DFT results

Crystal & Symmetry & System & Method & Remark & Result \\
\hline
InBi4Se7 & P-3m1, #164 & (0001) in-plane biaxial strain of +2% & HISS+SOC & doubtful: the average over energy may be far from the value at the Fermi level itself, and can even change the other way & density of states within about 0.4 eV of the Fermi level 0.262 states/eV per atom \\
Ag5Ga4 & I4/mmm, #139 & - & PET-OMAD-S (machine-learned potential) & without LO-TO splitting & highest zone-center phonon frequency 148 cm⁻¹ \\